Calculations on the product complex of the gas-phase ligand exchange Ru(acac)2(CO)2 + AlH3 → RuH(acac)(CO)2 + AlH2(acac) (singlet; acac: acetylacetonate) with ωB97X-D3(BJ) yield a r_Al–O (bond formed during the reaction) of 1.83 angstrom and a bond order (Mayer) of the Al–O bond formed on going from reactants to products of 1.41.

With ωB97X-D3(BJ), we obtain for the reactant complex of the gas-phase protolysis Rh(CH2CHCH2)3 + CH3C(O)OH → Rh(CH2CHCH2)2(CH3C(O)O) + CH3CHCH2 (spin singlet) a r_H–C (bond formed during the reaction) of 2.42 angstrom and a bond order (Mayer) of the H–C bond formed on going from reactants to products of 0.03.

With rev-vdW-DF2, we obtain for Co(tmeda)(CH3)Cl adsorbed on Co(0001) (tmeda: tetramethylethylenediamine) (remark: some starts fell apart, so it may be short-lived) a minimum bond length from adsorbed-species carbon to surface cobalt of 2.19 angstrom.

With ωB97M-V/SMD//B3LYP-D4, we obtain for the first transition state in the aqueous cleavage of the Si-Si bond of SiH(OH)-SiH2 in the ring SiH(OH)(SiH2)5 (a cluster model of amorphous silicon) by HF (3 further explicit waters, etchant at 1 mol/L, associative path; at this point: Si-F forms and 2 H transfers) a WBI of the Si–Si bond to the leaving group of 0.94, an IAO partial charge of the central Si of 0.74 e, an IAO-derived partial atomic charge on the Si being displaced of 0.16 e and a Wiberg bond order of the Si–F bond being formed of 0.27.

Calculations on a surface Ga atom (bonded to 5 O; 1.8 Å below the adsorbate-free surface's top heavy atom) beside reacted WF6 (split into F5W (on Ga and O) and F (on Ga)) on clean β-Ga2O3(010) surface (areal coverage of 0.73 per square nanometer) with r2SCAN ΔSCF on r2SCAN+rVV10 geometries (remark: its lab check passed, but had no case like this; the surface is metastable, as it has a lower form; other products may be lower) yield a Ga 2p3/2 BE shift from the substrate signal of 0.38 eV, an initial-state term of ΔEB(Ga 2p3/2) relative to the substrate line of 0.40 eV and a core-hole screening contribution to the Ga 2p3/2 BE shift relative to the substrate signal of -0.02 eV.

With LAK on r2SCAN geometries, we obtain for an O atom (bonded to 3 Ga; 2.98 Å from the defect) at interstitial H (charge +1; as a hydroxyl; nearest metals Ga at 2.3 Å, Ga at 2.6 Å, Ga at 2.7 Å, Ga at 3.1 Å and Ga at 3.3 Å) in a-Ga-Zn-O (cation ratio Ga:Zn = 2:1) (remark: such values missed their lab check; a learned potential made the glass; includes a lasting rearrangement of the glass) a ¹⁷O quadrupolar coupling constant C_Q of 5.72 MHz.

With r2SCAN, we obtain for a Hg substitutional on Mg in B1 MgO (total magnetic moment 2 μB for q = +2 and 1 μB for q = +1) (remark: one charge would lose its carrier to a band; such energies were too low in their lab check) an Eem^vert (e⁻ capture, initial q = +2) of 4.85 eV and an E_opt (vertical), hole photoionization to the valence band from charge +2 of 0.84 eV.

With LAK on r2SCAN geometries, we obtain for an O atom (neighbours Ga at 1.83 Å (which has 4 O), Zn at 2.01 Å (4 O), In at 2.11 Å (4 O); 2.61 Å from the defect) at an O vacancy holding one H (charge -1; as H on metal; the missing O was bonded to 1 In, 1 Ga and 1 Zn; nearest metals Ga at 1.7 Å, Zn at 1.7 Å, In at 2.4 Å, Ga at 2.6 Å and In at 2.9 Å) in glassy InGaZnO4 (remark: such values missed their lab check; a learned potential made the glass; it may ionize in a larger cell; metals trap two of the electrons, and in HSE06 such forms are almost never as stable as charge +1) a ¹⁷O quadrupolar coupling constant C_Q of 4.56 MHz and an electric field gradient asymmetry parameter of 0.37.

Calculations on a Si atom (in C6H18N3Si; bonded to 3 N, and to Ta of the surface) of reacted SiH(NMe2)3 (split into C6H18N3Si (on Ta) and H (on Ta)) on bare Ta(110) (coverage 0.81 per nm²) with r2SCAN on r2SCAN+rVV10 geometries (remark: other products may be lower) yield a ground-state Bader charge of Si of 1.71 e, a Bader charge on Si in the core-hole state, including the charge of the hole of 1.37 e and an adsorbate Bader electron gain in the core-hole state (overstates charge transfer) of 0.85.

With r2SCAN, we obtain for a complex of a B substitutional on C and an Al substitutional on Si in 4H-SiC (4H stacking, q = 0, on lattice sites C (4 × Si, d = 1.89 Å) and Si (4 × C, d = 1.89–1.90 Å)) (remark: such values missed their lab check) a carbon 1s initial-state chemical shift in binding energy, referenced to the perfect lattice and averaged over the 2 atoms in the lower-valued of 2 distinct sets lying 2.5 Å from the centre of the defect of -0.34 eV, an initial-state ΔEB(C 1s) w.r.t. perfect crystal (one atom at r = 2.5 Å from defect center, higher-valued of 2 site types at this r) of -0.24 eV, an initial-state C 1s core-level binding-energy shift relative to the perfect crystal (single atom 3.8 Å from the defect center, lower value of the 2 inequivalent sites at that distance) of 0.24 eV, an initial-state ΔEB(C 1s) w.r.t. perfect crystal (one atom at r = 3.8 Å from defect center, higher-valued of 2 site types at this r) of 0.36 eV and a defect-induced change in the 1s binding energy of one carbon atom 3.9 Å from the center of the defect (initial-state model, relative to the perfect crystal) of 0.20 eV.

With r2SCAN, we obtain for an O vacancy with added N near the interface of amorphous SiO2 on amorphous InGaZnO4 (model 2) (1.2 Å into the amorphous InGaZnO4 from interface 1) (remark: one site in one model; the glass itself may hold the carrier; the defect moves or rebonds away from this site; an unsure charge correction; its depth differs with its charge; the same calculation in HSE06 missed its lab check) a trap energy ET − EV for the +4/+1 transition, with respect to the a-InGaZnO4 valence band of 0.97 eV and a trap energy ET − EV for the +4/0 transition, with respect to the a-InGaZnO4 valence band of 0.97 eV.

With PBEsol on HSE06 geometries, we obtain for a La substitutional on Hf in ferroelectric orthorhombic HfO2 (charge 0, spin 1/2, about C1 symmetry, nucleus: Hf with 7 O at 2.02 to 2.25 Å, 2.1 Å from the atom with the most spin, mean of 2 alike) (remark: a lower, rearranged state exists; the electron may be partly the host's own) a spin-up minus spin-down electron count in the atom's Voronoi cell of -0.007 electrons.

With r2SCAN, we obtain for Al on Si's site with added H near the interface of nitrided SiO2 on the polar faces of 4H-SiC (5.8 Å from interface 1 into the 4H-SiC, Si-face (0001) 4H-SiC in contact with nitrided SiO2) (remark: one site in one model; not checked against measurements) a H binding energy at fixed charge state q = 0 (free-atom reference, positive = bound) of 2.11 eV, a H binding energy at fixed charge state q = -1 (free-atom reference, positive = bound) of -0.56 eV, an E_bind relative to an isolated H atom (Fermi energy at the 4H-SiC VBM, positive for exothermic binding) of 2.11 eV, a binding energy with respect to free atomic hydrogen for a mid-gap Fermi level in 4H-SiC (positive means favourable) of 1.13 eV and an E_bind(H) (isolated-atom reference, exothermic positive, EF = E_CBM of 4H-SiC) of 0.59 eV.

Calculations on NH2 adsorbed on the Rh(211) surface with 1.7 preadsorbed acetylacetonate ligands per nm² (1.78 nm² cell, acac: acetylacetonate) with rev-vdW-DF2 yield a q_ads (Bader) of -0.25 e, an adsorption-induced work function shift Δφ of -0.15 eV and a highest adsorbate normal-mode frequency (harmonic approximation) of 3447 1/cm.

With PBEsol on rescaled r2SCAN geometries, we obtain for the Ti-F complex (substitutional Ti and off-center substitutional F on two Ru sites) in Ru in #194 (supercell size: 96 sites) (remark: the same calculation in r2SCAN missed its lab check on indium's pairs in Cu and Ag; may include binding to the vacancy beside F; the interaction reaches far, so further shells and periodic images may matter) an E_bind for the most energetically favourable geometry found (positive if bound) of 0.963 eV.

With RPBE, we obtain for B at the Cu(111)/3C-SiC(111) coincidence interface with Si-terminated SiC (1 solute per 0.72 nm², 13:9 surface unit cell match, twist angle 13.9°, SiC strain -1.4% and -1.4%) (remark: the same calculation in r2SCAN missed its lab check; an idealized interface, with no sites tried inside the SiC; the conductor would break within itself first) a Rice-Wang change in work of separation per solute atom, solute on the Cu fracture surface (negative if embrittling) of 0.67 eV.

With TASK, we obtain for V_O + S near the interface of a-La2O3 on a-SiO2 (distance from interface 1 into the amorphous La2O3: 1.8 Å) (remark: one site in one model; the defect moves or rebonds away from this site; includes a wider rearrangement of the stack; an unsure charge correction; its depth differs with its charge; the same calculation in HSE06 missed its lab check) a trap energy ET − EV for the +2/0 transition, with respect to the a-La2O3 valence band of 1.43 eV.

Calculations on the ligand transfer F* + BBr3 → Br* + BFBr2, which hands Br to the added Al atom (originally bonded to 5 F) on defective α-AlF3(01-12) surface with one AlF3 added as an ad-unit (1.92 nm² surface cell) with HSE06-D3(BJ)//r2SCAN+rVV10 (remark: r2SCAN+rVV10 missed its lab check on barriers; a more strongly bound state lies off this path; the barrier may be largely the molecule's release from another site) yield an overall energy barrier, desorption included (largest energy rise from any state to any later state) of 0.87 eV.

With DD-r2SCAN, we obtain for a complex of the O vacancy and a Cl substitutional on O in ZrSiO4 in #141 (most stable configuration on the diffusion path) (remark: not checked against measurements) a ΔV_rel (q = +1, EF = EV) of 5.9 Å^3 and a relaxation volume for q = +1, EF at the CBM of 10.2 Å^3.

Calculations on Al vacancy diffusion in OsAl in #221 (self-diffusion, chemical potentials bounded by the elemental phases or spontaneous vacancy formation, competing compounds not considered) with PBEsol on r2SCAN geometries (remark: the same calculation in r2SCAN missed its lab check; diffusion in real samples may be far faster) yield a diffusion activation energy at the equilibrium vacancy concentration under Os-rich conditions of 6.08 eV and a diffusion activation energy at the equilibrium vacancy concentration under Al-rich conditions of 6.79 eV.

With BEEF-vdW on rev-vdW-DF2 geometries, we obtain for an ordered monolayer of the phosphonic acid C12H24F3O3P (R-PO(OH)2 → RPO3H* + ½ H2, R = 12,12,12-trifluorododecyl) on unmodified copper (100) (3.94 molecules/nm², 1 per cell) (remark: not checked against measurements) a reaction energy per molecule relative to the uncoated surface and gas-phase molecules (negative = favorable) of -2.05 eV and a WF of the uncoated surface of 4.73 eV.

With r2SCAN on r2SCAN+rVV10 geometries, we obtain for reacted trisilylamine (split into H6NSi3 (on N and Si) and 3 × H (on Si)) on clean β-Si3N4(0001) surface (areal coverage of 0.67 per square nanometer) (remark: the surface is metastable, as it has a lower form; other products may be lower) a vacuum level with the adsorbate relative to that of the adsorbate-free surface of -0.56 eV.

With rev-vdW-DF2, we obtain for an adlayer of dmap on Al/Cu-terminated θ-CuAl2(101) (1.41 nm² cell, dmap: 1-dimethylamino-2-propoxide) a work function for an areal density of 4.3 adsorbates per nm² of 3.10 eV and an average Bader charge per adsorbate at a coverage of 4.3 nm⁻² of -0.87 e.

With ωB97X-D3(BJ), we obtain for the transition state of the gas-phase ligand exchange MoCp2Cl2 + AlCl3 → MoCpCl3 + AlCpCl2 (singlet PES, step 1/2) (remark: spin-contaminated) an imaginary-mode wavenumber (magnitude) of 86 1/cm and a sum of Hirshfeld charges on the atoms of the first reactant of 0.35 e.